First-principles data

r²SCAN+rVV10 predicts that stannite Cu2HgSiTe4 has an elastic constant (C11) of 77.7 GPa, an elastic constant (C12) of 46.2 GPa, an elastic constant (C13) of 47.8 GPa, an elastic constant (C33) of 74.4 GPa, an elastic constant (C44) of 33.0 GPa and an elastic constant (C66) of 33.2 GPa.